| formula | theory | work of interfacial separation per unit area [J/m^2] | adhesion energy Wad (capped at twice the metal's surface energy) [J/m^2] | equilibrium contact angle [deg] | interface spacing [angstrom] |
|---|---|---|---|---|---|
| Mo(110)/Ti-terminated Ti5Si3(0001) interface | r2SCAN+rVV10 | 3.77 | 3.77 | 83 | 1.71 |